| Compound | Symmetry | System | Functional | Remark | Result |
|---|---|---|---|---|---|
| reaction Al(iPr-amd)(C2H5)* → Al(C2H5)* + iPr-amd* on Al/Cu-terminated η2-CuAl(001) (axes b < c < a) | - | iPr-amd: N,N'-diisopropylacetamidinate | optB88-vdW//rev-vdW-DF2 | the same calculation in rev-vdW-DF2 missed its lab check; a much lower path may exist | activation barrier from the adsorbed reactant 1.27 eV |
| WCl5(g) + 5 Zn(C2H5)2(g) = W(s) + 5 Zn(C2H5)Cl(g) + 5 C2H4(g) + (5/2) H2(g) | - | - | r²SCAN+rVV10//rev-vdW-DF2 | this method missed its lab check, putting depositions too far uphill | electronic reaction energy 0.41 eV; reaction free energy with each gas at 1 bar (200 °C) -4.49 eV; reaction free energy with each gas at 1 bar (300 °C) -5.36 eV; reaction free energy with each gas at 1 bar (400 °C) -6.23 eV |
| amorphous indium-zinc oxide (1:1 In:Zn) | - | O atom (bonded to 3 In and 1 Zn; 2.14 Å from the defect) at an O vacancy (charge +2; the missing O was bonded to 3 In and 1 Zn; nearest metals In at 2.0 Å, Zn at 2.2 Å, In at 2.4 Å, In at 2.5 Å and In at 3.5 Å) | r2SCAN | not checked against measurements; a learned potential made the glass; without the cell's charged background, about 0.2 eV higher per unit of positive charge; with the core hole its sign may differ | initial-state O 1s binding-energy shift (relative to its element's mean in the defect-free film) 0.17 eV; initial-state O 1s binding-energy shift (relative to the same atom without the defect) 0.12 eV |
| gaseous GeH(OMe)2 | - | name: hydridodimethoxogermanium | G0W0@ωB97X-D3(BJ)//ωB97X-D3(BJ) | not checked against measurements | binding energy of occupied level 1 (counted from the highest, with levels of like energy grouped) 8.4 eV; binding energy of occupied level 2 (counted from the highest, with levels of like energy grouped) 10.4 eV; binding energy of occupied level 3 (counted from the highest, with levels of like energy grouped) 10.7 eV; binding energy of occupied level 4 (counted from the highest, with levels of like energy grouped) 11.1 eV; binding energy of occupied level 5 (counted from the highest, with levels of like energy grouped) 11.5 eV; binding energy of occupied level 6 (counted from the highest, with levels of like energy grouped) 11.6 eV |
| WO2Cl2* → WO2Cl* + Cl* on O-precovered, Si-terminated tetragonal WSi2(112) (12.1 O/nm²) | - | surface cell area 1.24 nm² | RPBE//rev-vdW-DF2 | the saddle has no imaginary mode on a rigid slab; the surface itself rearranges; the layer rearranges into a higher form than its reference, and a lower one may exist; may include a further rebuilding of the surface | energy of the transition state relative to the gas-phase reactant 2.16 eV; energy of the transition state less that on the clean surface, both relative to the gas 3.14 eV |
| a-InGaZnO4 obtained at a quenching rate of 3 K ps⁻¹ | - | In atom (bonded to 5 O; 3.59 Å from the defect) at an O vacancy holding one H (charge -1; as H on metal; the missing O was bonded to 2 In and 1 Zn; nearest metals In at 1.8 Å, In at 1.9 Å, Zn at 2.2 Å, Ga at 3.3 Å and Zn at 3.5 Å) | LAK on r²SCAN geometries | such values missed their lab check, which had only other elements; a learned potential made the glass; it may ionize in a larger cell; metals trap two of the electrons, and in HSE06 such forms are almost never as stable as charge +1 | quadrupole coupling C_Q of ¹¹⁵In -98 MHz |
| amorphous In-Ga-Zn oxide (In:Ga:Zn = 5:1:6) | - | O atom (bonded to 2 In and 1 Zn; 3.47 Å from the defect) at an O vacancy holding one H (charge -1; as H on metal; the missing O was bonded to 3 In and 1 Zn; nearest metals Zn at 1.7 Å, In at 1.9 Å, In at 2.7 Å, Zn at 3.1 Å and In at 3.2 Å) | r2SCAN | not checked against measurements; a learned potential made the glass; metals trap two of the electrons, and in HSE06 such forms are almost never as stable as charge +1; without the cell's charged background, about 0.2 eV higher per unit of positive charge; with the core hole its sign may differ | initial-state O 1s binding-energy shift (relative to its element's mean in the defect-free film) -0.13 eV; initial-state O 1s binding-energy shift (relative to the same atom without the defect) 0.17 eV |
| V_O–2F complex near the interface of a-La2O3 on a-SiO2 | - | 1.8 Å deep in a-La2O3, measured from interface 1 | TASK | one site in one model; a metastable level in HSE06; includes a wider rearrangement of the stack; involves a charge at which the stack's own anions bond to each other; the same calculation in HSE06 missed its lab check | transition level above valence band of amorphous La2O3 (+2/+1) 1.10 eV |
| an O vacancy near the interface of GeO2 on Ge(111) | - | 0.6 Å into the amorphous GeO2 from interface 1, at a site bonded to 2 Ge | HSE06 | one site in one model; this method missed its lab check | isotropic Ge-73 hyperfine coupling of the atom with the most spin (charge state -1) -286.8 MHz |
| tetragonal (P42/nmc) Hf0.5Zr0.5O2 with Ho on 6.25% of the cation sites and compensating vacancies on 1.56% of the O sites | - | stress-free, one quasi-random Hf15Zr15Ho2O63 cell | HSE06 on r²SCAN+rVV10 geometries | the same calculation in r2SCAN+rVV10 missed its lab check | energy relative to the polar Pca21 phase 22.7 meV per formula unit |
| reaction in which HF2⁻ cleaves the Zr–N bond of Zr(OH)3-NHZr(OH)3, a model fragment of an oxidised zirconium nitride surface, in an aqueous medium | - | microsolvated by 3 extra waters, 1 mol/L etchant, metal binds the entering ligand first | LC-ωPBE-D3(BJ)/SMD//B3LYP-D4 | this method missed its lab check; includes the metal's uptake of water; the metal may hold too few waters; forms with a further bridge, which can be much lower, were left out | Gibbs energy of the product complex relative to the separated reactants (25 °C) -273.0 kJ/mol |
| the transition state of the gas-phase ligand exchange MoO2Br2 + Ga(CH3)3 → MoO2(CH3)Br + Ga(CH3)2Br | - | singlet path | ωB97X-D3(BJ) | - | Ga-Br distance (forming bond) 4.00 Å; Ga-Br Mayer bond order (forming bond) 0.00 |
| MoSi2(110)/wz-AlN(0001)/MoSi2(110) stack in short circuit | - | 8 cation planes thick, tetragonal MoSi2 strained to fit the film, abrupt single-domain model, polarized from bottom to top, with one N vacancy in the outermost layer at the bottom interface, one per 75 Å², neutral cell | RPBE on r²SCAN+rVV10 geometries | not checked against measurements; an electrode reconstructed | vacancy formation energy (relative to N2 at 0 K, uncorrected) 2.77 eV |
| clean wurtzite ZnO(10-10) | - | ordered monolayer of the phosphonic acid C11H25O4P (R-PO(OH)2 → RPO3H* + H*, R = 11-hydroxyundecyl, H* on a surface anion), 2.98 molecules per square nanometre, with 1 in the computational cell | BEEF-vdW on rev-vdW-DF2 geometries | not checked against measurements | reaction energy per molecule (from the uncoated surface and the gas, negative if favourable) -3.64 eV |
| N,F-codoped monoclinic Hf0.5Zr0.5O2 (P21/c) with N on 3.12% and F on 3.12% of anion sites | - | no applied stress, one SQS realization with cell contents Hf16Zr16O60N2F2 | HSE06 | not checked against measurements | shortest edge of the pseudocubic cell 5.152 Å; middle edge of the pseudocubic cell 5.185 Å; longest edge of the pseudocubic cell 5.319 Å |
| homogeneous gas-phase protolytic reaction between SiH2ClF and HF producing SiH2F2 and HCl | - | - | ωB97X-D3(BJ) | - | reaction entropy at 298 K and 1 bar -4.7 J/(mol K); zero-point contribution to the reaction enthalpy -3.6 kJ/mol |
| hexagonal gallium nitride | - | Ca_Ga–H_i pair, charge +1, spin 1/2, about C1 symmetry, nucleus: Ga with 4 N at 1.93 to 1.95 Å, 4.69 Å from the atom with the most spin | PBEsol on HSE06 geometries | the sign means little, as η is near 1 | quadrupole coupling eQVzz/h of ⁶⁹Ga -4.12 MHz |
| reaction SiH(NH2)2(SiH3) + H2O2 → SiH(NH2)2(OSiH3) + H2O in aqueous solution | - | 1 M undissociated species in pure water, implicit solvent only | ωB97M-V/C-PCM//B3LYP-D4 | checked against only a few measurements | Gibbs energy of reaction at 25 °C -546.0 kJ/mol |
| rearranged form of bare C54-TiSi2(001), after adsorbing 0.6 Br per nm² | - | reaction 1/2 Br2(g) → Br(surface), 1.57 nm² cell | rev-vdW-DF2//r²SCAN+rVV10 | not checked against measurements; a rebuilt layer, which a real surface needn't reach | mean reaction energy (from zero up to this coverage) -2.26 eV |
| second intermediate in the cleavage of the Ge–Si bond of the SiGe cluster model GeH2F-SiH3 by OH⁻ in aqueous solution | - | 3 further explicit waters, etchant at 1 mol/L, associative path; at this point: with the bond broken and a new group on the center | B3LYP-D4/C-PCM | - | Ge-Si distance (bond to the leaving group) 4.377 Å; Ge-O distance (new bond) 1.783 Å; angle between the new bond and the bond to the leaving group 43 degrees |
| amorphous Ta60N15O25 | - | melt-quenched | r²SCAN on PBEsol geometries | a learned potential made the glass | density of states at the Fermi level 0.40 states/(eV atom) |
| reaction Ru(CH2CHCH2)2(cod)* → Ru(CH2CHCH2)(CH2CHCH)(cod)* + H* on Ru(0001) precovered with 7.5 CO per nm² | - | 1.59 nm² cell, cod: 1,5-cyclooctadiene | r²SCAN+rVV10//rev-vdW-DF2 | the same calculation in rev-vdW-DF2 missed its lab check on clean surfaces' barriers | activation barrier from the adsorbed reactant 0.65 eV |
| TaF5* → TaF4* + F* step on Al-terminated Al3Ta(110) at a CH3 precoverage of 7.2 nm⁻² | - | surface cell area 1.4 nm² | harmonic transition-state theory on r²SCAN+rVV10//rev-vdW-DF2 | the same calculation in rev-vdW-DF2 missed its lab check on clean surfaces' barriers; the layer has a lower arrangement that the search missed; the saddle has no imaginary mode on a rigid slab; the layer rearranges into a lower form than its reference; any barrier to entering the layer is left out; may be too fast, as any rise to the separated fragments isn't counted | log10 of the reaction probability per collision from the gas (300 °C, if the layer doesn't block it) 0.0 |
| indium phosphide | F-43m | Si_In at the In core of the Lomer edge dislocation, Burgers vector 1/2⟨110⟩, line along ⟨110⟩, glide plane (001), core structure: 5/7 ring, one defect per 16.7 Å of line | r2SCAN | the crystal between the cell's cores is strongly sheared | distance from Si to its nearest atom (at the core, charge +1) 2.23 Å; Löwdin charge of Si (at the core, charge +1) 0.49 e; distance of its best site from the core's centre (charge +1) 4.9 Å; excess Voronoi volume of its best site in the clean core (charge +1) -9.2 % |